First-principles data

HfO$_2$:Lu,Ta (12.5 and 12.5 cat%, respectively) in the monoclinic P21/c phase, unstressed, disorder represented by a single Hf$_{24}$Lu$_4$Ta$_4$O$_{64}$ quasirandom cell by r2SCAN+rVV10 -> density 10.181 g/cm³, effective polar phonon frequency 339 cm-1
substitutional hydrogen on an oxygen site, H_O, in amorphous indium gallium zinc oxide (In:Ga:Zn = 10:1:1), 5-site average, 3 In around the site by HSE06 (remark: a learned potential made the glass; not checked against measurements) -> reaction energy per H of filling the vacancy from H2 gas (negative if favourable) (charge 0 when empty and +1 when filled, Fermi level at the conduction band minimum) -0.47 eV